{"compound": "Y3AuZn2", "space_group": "P-3m1", "method": "vdW-DF3-opt2", "remark": "doubtful: it includes the strain energy of another functional's geometry", "E_f [eV/atom]": -0.6}
{"compound": "Mg6SeSTe4", "space_group": "Cm, No. 8", "method": "DFT (LDA)", "remark": "doubtful: it includes the strain energy of another functional's geometry", "E_f [eV/atom]": -1.0}
{"compound": "Ba4SbTe2Cl", "space_group": "I4/mmm", "method": "DFT (LDA)", "remark": "doubtful: it includes the strain energy of another functional's geometry", "E_f [eV/atom]": -1.7}
{"compound": "Rb2MnCu2Te4 (rubidium manganese copper telluride)", "space_group": "C2/m, No. 12", "method": "DFT (r2SCAN)", "E_f [eV/atom]": -0.6}
{"compound": "PbSnSe2 (lead tin selenide)", "space_group": "Cmmm, No. 65", "method": "PET-OMAD-S (machine-learned potential)", "E_f [eV/atom]": -0.5}
{"compound": "Sc2Zr6SO", "space_group": "Fm-3m", "method": "MS-PBEl", "E_f [eV/atom]": -0.9}
{"compound": "intermetallic CaIrGaSn", "space_group": "Cmc2_1, No. 36", "method": "SCAN+rVV10", "remark": "doubtful: it includes the strain energy of another functional's geometry", "E_f [eV/atom]": -0.7}
{"compound": "holmium nickel borocarbide (HoNi2B2C)", "space_group": "I4/mmm, No. 139", "method": "SevenNet-0 (machine-learned potential)", "E_f [eV/atom]": -0.6}